Calculated properties

Rh3Ni4(001) surface (I4/mmm), 12.2 Å thin film / r2SCAN / magnetic moment: 0.92 μ_B/atom
Hf7ZrFe2Ni2As4 (Cm) / r2SCAN / V/N: 17.2 Å3/atom
TaNb3AsP3 (Cm), N substituting for P (site 5 of 6), 1 in 12 / PBEsol (remark: doubtful: it relaxed to a cell whose proportions differ from the given one's by over 8%) / density of states N(E) averaged over approximately E_F ± 0.4 eV: 0.242 states/eV per atom
NaSrRhF6 (P312), neutral Cu interstitial, 27-atom cell / r²SCAN+D3(BJ) / cell spin magnetic moment: 1 μB / highest spin magnetic moment among all atomic sites: 0.475 μB
Sn2GeSi (P6_3mc), neutral tin vacancy (next to 1 Ge and 3 Sn), 32-atom cell, chemical potentials of the pure elements / LDA (remark: doubtful: it includes the strain energy of another functional's geometry) / formation enthalpy: 0.93 eV
LaAgGa6 (P4/mmm), neutral lanthanum vacancy, cell size N_atoms = 32 / PBEsol / density of states N(E) averaged over approximately E_F ± 0.4 eV: 0.314 states/eV per atom
Cd7SSe2Te4 (Cm) / r2SCAN / unit-cell parameter a: 32.09 Å / lattice parameter b: 4.486 Å / lattice parameter c: 6.304 Å
NbCoTe2 (P3m1), sheet, layer count 1 / rVV10 / energy of cleavage: 0.50 J m-2
Ta5W(010) surface (Cmmm), 13.9 Å thin film / r2SCAN / work function: 4.86 eV
LaCuIn(10-10) surface (P-62m), 19.3 Å thin film / HSE06 / computed band gap E_g: 0.00 eV
Mg4Au3Bi (R-3m), Pt substituting for Au (8-fold site), 8.33% Pt / HSE06 / density of states N(E) averaged over approximately E_F ± 0.4 eV: 0.247 states/eV per atom
TiNb2C2 (C2/c) / r2SCAN / density of states N(E) averaged over approximately E_F ± 0.4 eV: 0.500 states/eV per atom